First-principles data

rock-salt ScN by revTPSS => density of states within about 0.2 eV of the Fermi level 0.023 states/eV per atom
W2MoSi6 (C2/m), -0.75% biaxial strain in the (001) plane by revPBE (remark: doubtful) => density of states within about 0.2 eV of the Fermi level 0.082 states/eV per atom
orthorhombic PtPd2Ni3Si3 (Amm2), shear strain of +1.12% between the [010] and [001] directions by RPBE => density of states within about 0.2 eV of the Fermi level 0.253 states/eV per atom
rhombohedral In2PSb (R3m), under 3 GPa by PBE (remark: doubtful) => density of states within about 0.2 eV of the Fermi level 0.053 states/eV per atom